First-principles data

Within LDA, monoclinic ordered Cd0.25Zn0.75S0.5Se0.5(010) surface (Cm) (7.9 Å slab) is found to have a theoretical band-gap energy of 2.06 eV.
tetragonal Nb5S4 (I4/m) was studied in r²SCAN, where its density of electronic states g(E) within roughly 0.2 eV on either side of the Fermi level equals 0.503 states/eV per atom.
Within HSE12, the (11-20) surface of Rh3Cu (P-6m2) (8.0 Å film) is found to have a theoretical band-gap energy of 0.00 eV.
Within PBEsol, Pd3Ni2 (C2/c) is found to have a density of electronic states g(E) within roughly 0.4 eV on either side of the Fermi level of 1.486 states/eV per atom, a near-EF spin polarization of -53.87 % and a maximum local spin moment of 0.856 μ_B.
Within r²SCAN, a neutral Ni-on-Co antisite (6-fold site) in NiCo2O4 (Imma) (28-atom cell) (remark: doubtful) is found to have a density of electronic states g(E) within roughly 0.4 eV on either side of the Fermi level of 0.418 states/eV per atom, a near-EF spin polarization of 11.98 %, a net spin magnetic moment per cell of 16 μ_B and a maximum local spin moment of 2.481 μ_B.
Within r²SCAN+SOC, neutral H at an interstitial site in tetragonal PtTa8 (I4/mmm) (supercell of 27 atoms) is found to have a density of electronic states g(E) within roughly 0.4 eV on either side of the Fermi level of 0.742 states/eV per atom.
Within r²SCAN, C substituting for P in ZrP2S6 (P42/m) (1 in 8) is found to have a cell parameter a of 6.720 Å, a lattice parameter c of 9.478 Å, an average distance from the dopant site to its 4 nearest neighbors of 1.829 Å and a lattice volume change on a per-atom basis of -3.173 %.
hexagonal Cr2W (P63/mmc) was studied in PET-OMat-S (machine-learned potential), where its lowest zone-center optical phonon frequency (negative if imaginary) equals 63.82 1/cm.